| compound | system | method | remark | stable charge state at the a-InGa3Zn2O8 VBM [e] | most stable charge state when EF lies at the CBM of a-InGa3Zn2O8 [e] |
|---|---|---|---|---|---|
| V_O near the a-Al2O3/a-InGa3Zn2O8 interface | 3.9 Å deep in the a-InGa3Zn2O8 layer measured from interface 2, bonded to 2 Ga and 1 Zn | r2SCAN meta-GGA | one site in one model; shallow levels aren't counted; a lower structure may be missing | 2 | 0.00 |
| Mg on Ga's site near the interface of amorphous HfO2 on amorphous InGa3Zn2O8 | 2.9 Å into the amorphous InGa3Zn2O8 from interface 1 | TASK | one site in one model; shallow levels aren't counted | 1 | -1 |